First-principles data

DFT-r2SCAN gives tetragonal Li2CoNi6Ga3 in No. 139 an elastic shear modulus of 49 GPa and a Young's modulus of elasticity of 132 GPa.

r2SCAN+rVV10 predicts that monoclinic Tl2YAuS3 in No. 15 has an elastic shear modulus of 14 GPa and a Young's modulus of elasticity of 39 GPa.

DFT-r2SCAN gives hexagonal Sc3Co3InGe2 in No. 189 an elastic shear modulus of 50 GPa and a Young's modulus of elasticity of 130 GPa.

DFT-r2SCAN predicts that tetragonal TcMn4Os5 in No. 123 has an elastic shear modulus of 143 GPa and a Young's modulus of elasticity of 360 GPa.

DFT-r2SCAN predicts that Ba2Fe2O5 in Ama2 has an elastic shear modulus of 46 GPa and a Young's modulus of elasticity of 118 GPa.

DFT-r2SCAN gives tetragonal Ti3FeCo4B2 in No. 127 an elastic shear modulus of 131 GPa and a Young's modulus of elasticity of 328 GPa.

r2SCAN+U predicts that rhombohedral Ni2FeSbO6 in No. 146 has an elastic shear modulus of 87 GPa and a Young's modulus of elasticity of 227 GPa.

DFT-r2SCAN gives tetragonal Co3Ir4Sb in No. 123 an elastic shear modulus of 109 GPa and a Young's modulus of elasticity of 285 GPa.

DFT-PBEsol predicts that FePd2Se2 in Ibam has an elastic shear modulus of 56 GPa and a Young's modulus of elasticity of 148 GPa.

DFT-PBEsol gives rhombohedral Zr6MnRu3Ga2O2 in No. 166 an elastic shear modulus of 93 GPa and a Young's modulus of elasticity of 240 GPa.

DFT-r2SCAN predicts that orthorhombic CoNiB in No. 69 has an elastic shear modulus of 125 GPa and a Young's modulus of elasticity of 323 GPa.

DFT-r2SCAN predicts that tetragonal LaAl2 (lanthanum dialuminide) in No. 141 has an elastic shear modulus of 37 GPa and a Young's modulus of elasticity of 94 GPa.

r2SCAN+U gives cubic Cu3Ni2Re2O12 in No. 201 an elastic shear modulus of 91 GPa and a Young's modulus of elasticity of 233 GPa.

DFT-r2SCAN gives tetragonal PrYCr4Si4 in No. 123 an elastic shear modulus of 70 GPa and a Young's modulus of elasticity of 170 GPa.

DFT-r2SCAN predicts that cubic Mn4Zn3Ga in No. 229 has an elastic shear modulus of 43 GPa and a Young's modulus of elasticity of 110 GPa.

DFT-PBEsol gives cubic Ni23P6 in No. 225 an elastic shear modulus of 62 GPa and a Young's modulus of elasticity of 171 GPa.

r2SCAN+rVV10 gives fluorite-type lead dioxide an elastic shear modulus of 34 GPa and a Young's modulus of elasticity of 97 GPa.

r2SCAN+rVV10 gives SnSb3Te in R-3m an elastic shear modulus of 21 GPa and a Young's modulus of elasticity of 52 GPa.

DFT-r2SCAN gives monoclinic B (boron) in No. 5 (treated as non-magnetic) an elastic shear modulus of 163 GPa and a Young's modulus of elasticity of 386 GPa. As measured, B (phase not stated) has a shear modulus of 201 GPa (ceramic, ultrasonic velocity). As measured, B (rhombohedral, R-3m) has a Young's modulus of 400 GPa.

DFT-r2SCAN predicts that monoclinic Zn3AsON3 in No. 8 has an elastic shear modulus of 73 GPa and a Young's modulus of elasticity of 189 GPa.

DFT-r2SCAN gives Mn2RhIr in P4/mmm an elastic shear modulus of 125 GPa and a Young's modulus of elasticity of 310 GPa.

r2SCAN+D4 predicts that monoclinic Bi2AsS2 in No. 12 has an elastic shear modulus of 22 GPa and a Young's modulus of elasticity of 54 GPa.

DFT-r2SCAN predicts that Mn2RuSn in Pmmn has an elastic shear modulus of 37 GPa and a Young's modulus of elasticity of 101 GPa.

DFT-r2SCAN gives monoclinic K2VO(SeO4)2 in No. 9 an elastic shear modulus of 13 GPa and a Young's modulus of elasticity of 34 GPa.

r2SCAN+rVV10 predicts that monoclinic Mn2Ga2Al2Te7Se in No. 6 has an elastic shear modulus of 17 GPa and a Young's modulus of elasticity of 43 GPa.

DFT-PBEsol gives tetragonal NiPd2Cu in No. 123 an elastic shear modulus of 68 GPa and a Young's modulus of elasticity of 182 GPa.

r2SCAN+rVV10 gives rhombohedral SrSn6 in No. 166 an elastic shear modulus of 23 GPa and a Young's modulus of elasticity of 59 GPa.

DFT-r2SCAN gives monoclinic K3Mg2Mn4Zn6P9 in No. 12 an elastic shear modulus of 30 GPa and a Young's modulus of elasticity of 74 GPa.

DFT-r2SCAN gives TiNb3N4 in Pm-3m an elastic shear modulus of 148 GPa and a Young's modulus of elasticity of 383 GPa.

DFT-r2SCAN gives CuBe2 in P-3m1 an elastic shear modulus of 95 GPa and a Young's modulus of elasticity of 234 GPa.

r2SCAN+rVV10 predicts that cubic Rb2PbLa6SnTe6 in No. 225 has an elastic shear modulus of 26 GPa and a Young's modulus of elasticity of 66 GPa.

DFT-r2SCAN predicts that ScIrSb in F-43m has an elastic shear modulus of 55.2 GPa and a Young's modulus of elasticity of 146 GPa.